DFT results

Q: What does HSE06 ΔSCF on r²SCAN geometries give for P on O's site in α-Al2O3 in R-3c (charge -1, atom: Al with 5 O at 1.81 to 2.16 Å and 1 P at 2.09 Å, 2.1 Å from the defect) (remark: such values missed their lab check, which had only other elements)?
A: The Al 2p core-level binding energy shift from the defect-free crystal is -1.54 eV.